Compound	Space group	System	Method	Remark	Result
InGaZnO$_{4}$	P2/m	point defect $\mathrm{N_{O}}$, Ga and Zn ordered in rows, charge +1, spin 1, on the O site with 2 Ga and 2 Zn at a mean 1.99 Å, about Cs symmetry, nucleus: O with 2 Ga at 1.88 to 1.94 Å and 1 Zn at 2.05 Å, 2.83 Å from the atom with the most spin, mean of 2 alike	DD-PBE0 on HSE06 geometries	this charge is never the stable one	¹⁷O isotropic hyperfine coupling constant -6.35 MHz; uniaxial hyperfine constant b of the oxygen-17 nucleus (A∥ = a + 2b) -4.87 MHz; net spin within the atom's Voronoi cell 0.056 electrons
silanol-terminated SiO$_{2}$ (α-cristobalite, (101) face) with 4.9 single ≡Si–OH sites per nm²	-	N atom (in C10H24MoN3; bonded to 2 C and Mo) of the adsorbed product of the step O-H* + Mo(NtBu)2(NMe2)2 → O-Mo(NtBu)2(NMe2)* + HNMe2, θ = 0.61 nm⁻²	HSE06 ΔSCF on r2SCAN+rVV10 geometries	its lab check passed, but had no case like this; the product may have lower forms	E$_{B}$(N 1s) (adsorbate-free surface E$_{vac}$ = 0, calibrated to one experimental line) 404.01 eV